{"formula": "HfTi4C5", "sg": "I4/mmm", "case": "(1 1 0) surface, 6.6 Å film", "xc": "GGA-PBEsol", "surface energy [J/m2]": 1.87}
{"formula": "In5Sn6", "sg": "C2/m", "case": "(1 1 0) surface, 10.8 Å film", "xc": "HSE", "remark": "doubtful: it includes the strain energy of another functional's geometry", "surface energy [J/m2]": 0.34}
{"formula": "PtAgBi2", "sg": "P-3m1", "case": "(10-10) surface, 11.5 Å film", "xc": "r²SCAN", "surface energy [J/m2]": 0.62}
{"formula": "Ba8Au2P", "sg": "C2/m", "case": "(1 0 0) surface, 13.2 Å film", "xc": "MACE-MPA-0 (machine-learned potential)", "remark": "doubtful: the cells may differ in a second way, such as a distortion that only some of them made, so their differences needn't come from the stated change", "surface energy [J/m2]": 0.19}
{"formula": "YNi4Ga2Al", "sg": "R-3m", "case": "(10-10) surface, 5.8 Å film", "xc": "HISS", "remark": "doubtful: it includes the strain energy of another functional's geometry", "surface energy [J/m2]": 1.83}
{"formula": "LaIrIn2", "sg": "Cmcm", "case": "(0 1 0) surface, 15.3 Å film", "xc": "r²SCAN+SOC", "surface energy [J/m2]": 0.90}
{"formula": "Hg2InSe", "sg": "C2/m", "case": "(010) surface, 10.2 Å film", "xc": "HSE", "remark": "doubtful: it includes the strain energy of another functional's geometry", "surface energy [J/m2]": 0.26}
{"formula": "Sr2InSn", "sg": "Fm-3m", "case": "(110) surface, 8.5 Å film", "xc": "HSE", "remark": "doubtful: it includes the strain energy of another functional's geometry", "surface energy [J/m2]": 0.51}
{"formula": "YTi2Ga2", "sg": "I4/mmm", "case": "(100) surface, 8.0 Å film", "xc": "SCAN+rVV10", "remark": "doubtful: it includes the strain energy of another functional's geometry", "surface energy [J/m2]": 1.88}
{"formula": "Ti3Ga", "sg": "Pm-3m", "case": "(1 1 1) surface, 9.2 Å film", "xc": "HSE", "remark": "doubtful: it includes the strain energy of another functional's geometry", "surface energy [J/m2]": 2.03}
{"formula": "AgIn4", "sg": "I4/m", "case": "(0 0 1) surface, 4.9 Å film", "xc": "GGA-PBEsol", "surface energy [J/m2]": 0.48}
{"formula": "In2AsBi", "sg": "I-42d", "case": "(1 1 0) surface, 9.2 Å film", "xc": "r²SCAN", "surface energy [J/m2]": 0.41}
{"formula": "CsO2Cl", "sg": "Cmcm", "case": "(1 0 0) surface, 16.2 Å film", "xc": "PET-OMat-S (machine-learned potential)", "surface energy [J/m2]": 0.16}
{"formula": "D019 WIr3", "case": "(10-11) surface, 16.1 Å film", "xc": "r²SCAN-L", "remark": "doubtful: it includes the strain energy of another functional's geometry", "surface energy [J/m2]": 3.13}
{"formula": "V2MoO6", "sg": "P42/mnm", "case": "(0 0 1) surface, 8.2 Å film", "xc": "MACE-MPA-0 (machine-learned potential)", "surface energy [J/m2]": 1.12}
{"formula": "Ca4BiTe2Br", "sg": "I4/mmm", "case": "(1 0 0) surface, 6.3 Å film", "xc": "r²SCAN+D3(BJ)-ATM+SOC", "remark": "doubtful: it includes the strain energy of another functional's geometry", "surface energy [J/m2]": 0.43}
{"formula": "YGeBi", "sg": "Cmcm", "case": "(0 0 1) surface, 12.4 Å film", "xc": "vdW-DF3-opt2", "remark": "doubtful: it includes the strain energy of another functional's geometry", "surface energy [J/m2]": 0.80}
{"formula": "MgZn2O3", "sg": "C2221", "case": "(1 1 0) surface, 12.9 Å film", "xc": "rigid-ion Morse (force field)", "surface energy [J/m2]": 2.02}
{"formula": "MnCu4In", "sg": "P63mc", "case": "(10-10) surface, 12.7 Å film", "xc": "PET-OMat-S (machine-learned potential)", "surface energy [J/m2]": 1.22}
{"formula": "Sc6Ge2PTe3", "sg": "C2/m", "case": "(010) surface, 11.8 Å film", "xc": "PET-OMAD-S (machine-learned potential)", "surface energy [J/m2]": 1.28}
{"formula": "BaCu2In", "sg": "R-3m", "case": "(11-20) surface, 4.5 Å film", "xc": "HSE", "remark": "doubtful: it includes the strain energy of another functional's geometry", "surface energy [J/m2]": 0.70}
{"formula": "In2GaP2As", "sg": "Cm", "case": "(0 1 0) surface, 8.2 Å film", "xc": "r²SCAN", "surface energy [J/m2]": 0.66}
{"formula": "NiAg2Cu4", "sg": "I4mm", "case": "(1 0 0) surface, 4.1 Å film", "xc": "MACE-MPA-0 (machine-learned potential)", "remark": "doubtful: the cells may differ in a second way, such as a distortion that only some of them made, so their differences needn't come from the stated change", "surface energy [J/m2]": 1.31}
{"formula": "Ca2CuF8", "sg": "C2/m", "case": "(1 0 0) surface, 8.9 Å film", "xc": "r²SCAN", "surface energy [J/m2]": 0.56}